Computed values

rev-vdW-DF2 run on Ti4O7 (P-1) finished: spin moment of Ti = 0.24 μB